DFT results

* scandium rhodium sulfide Sc₃RhS₆ [R3, rhombohedral]: r²SCAN+rVV10 net spin moment 0.00 μB/atom
* uranium rhenium boride UReB₄ [R3̄m, rhombohedral]: r2SCAN meta-GGA largest local moment 0.91 Bohr magnetons, magnetic polarization J 0.00 T, magnitude of the spin polarisation P at the Fermi energy 0.00 %, energy of the lowest non-ferromagnetic order relative to the ferromagnetic state -4.5 meV per magnetic atom